Computed values

HSE run on A15 V3Pd, substitutional Ti on the Pd site (Ti_Pd), site fraction 1/8 finished: average DOS within approximately ±0.4 eV of the Fermi level = 0.697 states/eV per atom
r²SCAN-L run on YTa2N4 in Cmcm, #63, neutral interstitial C (C_i), 42-atom simulation cell finished: average DOS within approximately ±0.4 eV of the Fermi level = 0.027 states/eV per atom
GGA-PBEsol run on Zr5Te4 in I4/m, #87, substitutional Fe on the Zr site (Fe_Zr) (12-fold site), site fraction 1/15 finished: average DOS within approximately ±0.4 eV of the Fermi level = 0.583 states/eV per atom, spin polarization around the Fermi energy = -0.35 %, total magnetic moment per cell = 2.126 Bohr magnetons, highest spin moment of any atom = 2.474 Bohr magnetons
r²SCAN run on YNi4InAl2 in C2/m, #12 finished: average DOS within approximately ±0.4 eV of the Fermi level = 0.603 states/eV per atom
r²SCAN run on Ti3VGe4Si4 in C2, #5, neutral interstitial H (H_i), 36-atom simulation cell finished: average DOS within approximately ±0.4 eV of the Fermi level = 0.320 states/eV per atom
HSE03 run on Ti4Cu2O in Fd-3m, #227 finished: average DOS within approximately ±0.4 eV of the Fermi level = 0.406 states/eV per atom, spin polarization around the Fermi energy = -17.11 %, highest spin moment of any atom = 0.482 Bohr magnetons
HSEsol run on InB4N4P in R3m, #160 finished: average DOS within approximately ±0.4 eV of the Fermi level = 0.111 states/eV per atom
MS-PBEl run on CeAu4Zn2 in I4/mmm, #139 (remark: doubtful: the cell isn't fully relaxed) finished: average DOS within approximately ±0.4 eV of the Fermi level = 0.721 states/eV per atom, spin polarization around the Fermi energy = 45.01 %, highest spin moment of any atom = 0.759 Bohr magnetons
optPBE-vdW run on L12 VCo3, substitutional As on the vanadium site (As_V), site fraction 1/8 finished: average DOS within approximately ±0.4 eV of the Fermi level = 1.014 states/eV per atom
HSE run on Y2RuAgC in P4/mmm, #123, substitutional Cd on the Ag site (Cd_Ag), site fraction 1/6 finished: average DOS within approximately ±0.4 eV of the Fermi level = 0.360 states/eV per atom
LAK run on LaTa2SiGeC in P4mm, #99 finished: average DOS within approximately ±0.4 eV of the Fermi level = 0.499 states/eV per atom
MS-PBEl run on BaPt2Al2 in I4/mmm, #139, substitutional Pd on the Pt site (Pd_Pt), 10% Pd substitution finished: average DOS within approximately ±0.4 eV of the Fermi level = 0.451 states/eV per atom